Q: What does MACE-MPA-0 (machine-learned potential) give for UPtSb (P6₃/mmc, no. 194)?
A: The B_0 is 114 GPa.